DFT results

Compound, Space group, Theory, Average distance from the Sb site to its 2 nearest neighbors [Å]
ordered Cs0.5K1.5AuSb, Pm, r2SCAN meta-GGA, 2.659